First-principles data

gaseous MoCl3(NCMe)2⁻, quintet, in loosely held pieces, anion of: bis(acetonitrile)trichloromolybdenum | PBE0-D3(BJ)//ωB97X-D3(BJ) (remark: the singlet is spin-contaminated, so the true gap may differ much; a ground state's spin is unsure) | electronic energy difference (singlet minus quintet) 0.31 eV